[r²SCAN+rVV10] antipolar orthorhombic (Pbca) HfO2 with Ca on 3.12% of the cation sites and compensating vacancies on 1.56% of the O sites, clamped to the polar phase's (111) plane at 0% biaxial strain, in its own lowest orientation, one quasi-random Hf31CaO63 cell: effective coordination number of Ca = 6.0, mean bond length of Ca = 2.302 Å, effective coordination number of Hf = 6.7, mean bond length of Hf = 2.132 Å, effective coordination number of O = 3.4, mean bond length of O = 2.133 Å
[r²SCAN+rVV10] Ca-doped monoclinic Hf₀.₅Zr₀.₅O₂ (P21/c) with Ca on 3.12% of cation sites and charge-compensating vacancies on 1.56% of O sites, lattice-matched to the polar phase's (001) plane under +3% biaxial strain, own minimum-energy orientation, cation disorder from a single Zr₁₆Hf₁₅CaO₆₃ SQS: effective coordination number of Ca = 5.9, mean bond length of Ca = 2.282 Å, effective coordination number of Hf = 6.6, mean bond length of Hf = 2.128 Å, effective coordination number of Zr = 6.6, mean bond length of Zr = 2.143 Å
[r²SCAN+rVV10] vacancy-compensated Ca-doped Pca2₁ ZrO₂, Ca on 3.12% of cation sites and vacancies on 1.56% of O sites, lattice-matched to the polar phase's (111) plane under -2% biaxial strain, own minimum-energy orientation, cation disorder from a single Zr₃₁CaO₆₃ SQS: effective coordination number of Ca = 6.0, mean bond length of Ca = 2.286 Å, effective coordination number of Zr = 6.7, mean bond length of Zr = 2.130 Å, effective coordination number of O = 3.4, mean bond length of O = 2.131 Å